crystal & space group & system & functional & remark & result \\
\hline
FeSi-type RuGe & - & electrons & r²SCAN + spin-orbit coupling & The undoped crystal's own electrons and holes change the coefficient by 10 μV/K or more up to 10²⁰ per cm³ at 300 K, up to 10²¹ at 600 K and up to 10²¹ at 900 K, and the second set's often at heavier doping and lower temperature too. Those values hang on the gap, and on giving electrons and holes the same relaxation time. HSE06 gives these bands a gap of 0.52 eV & Seebeck coefficient α for a doping density of 1e+18/cm³ at 600 K -33 μV K⁻¹; Seebeck coefficient α for a doping density of 1e+19/cm³ at 600 K -36 μV K⁻¹; Seebeck coefficient α for a doping density of 1e+20/cm³ at 600 K -60 μV K⁻¹; Seebeck coefficient α for a doping density of 1e+21/cm³ at 600 K -172 μV K⁻¹ \\
SrPd$_2$Si$_2$ (strontium palladium silicide) & I4/mmm & - & r²SCAN & - & phonon cut-off frequency ν$_{max}$ 298 cm⁻¹; centroid of the phonon DOS 172 cm⁻¹; Θ$_D$ from the first moment of the phonon DOS 331 K; widest phononic band gap 72 cm⁻¹; ZPVE 32.1 meV/atom; c$_V$(298 K) 0.327 J/(g K) \\